Computed values

4H-SiC, interstitial F atom neighboring an interstitial O atom, 4H polytype, charge state 0, S = 1/2, approximately Cs symmetry by r²SCAN on HSE06 geometries (remark: this charge is never the stable one) → net spin on all the C atoms 0.81 electrons, net spin on all the F atoms 0.04 electrons, net spin on all the O atoms 0.06 electrons, net spin on all the Si atoms 0.09 electrons